GGA-PBEsol predicts that Hf2TiSi3C6 (Cm) (remark: doubtful: it includes the strain energy of another functional's geometry) has an enthalpy of mixing ΔH_mix from the R3m end members HfSiC2 and TiSiC2 of -3.228 meV per atom.